an SnS-type monolayer of SnTe, at -4% biaxial strain, relaxed from a polar start / LDA (remark: not checked against measurements; it has no polar well) / length of the armchair lattice vector 4.258 angstrom / lattice parameter (zigzag) 4.259 angstrom / thickness from atomic positions (z_max − z_min) 3.29 angstrom / metal off-centring along the armchair axis 0.000 angstrom / armchair-direction 2D stress (positive in tension) -3.99 N/m / 2D normal stress along the zigzag axis (tension positive, compression negative) -3.99 N/m
SnS-type monolayer SnS, under +2% biaxial strain, relaxed from a polar initial structure / r²SCAN+rVV10 (remark: not checked against measurements) / length of the armchair lattice vector 4.423 angstrom / lattice parameter (zigzag) 4.044 angstrom / thickness from atomic positions (z_max − z_min) 2.91 angstrom / metal off-centring along the armchair axis 0.489 angstrom / in-plane 2D polarization 356 pC/m / effective charge per metal atom averaged over the polar displacement 4.1 e
1L-GeSe in the SnS-type phase, under +1% biaxial strain, relaxed from a polar initial structure / LDA (remark: not checked against measurements) / length of the armchair lattice vector 4.066 angstrom / lattice parameter (zigzag) 3.952 angstrom / thickness from atomic positions (z_max − z_min) 2.60 angstrom / metal off-centring along the armchair axis 0.266 angstrom / in-plane 2D polarization 300 pC/m / effective charge per metal atom averaged over the polar displacement 5.6 e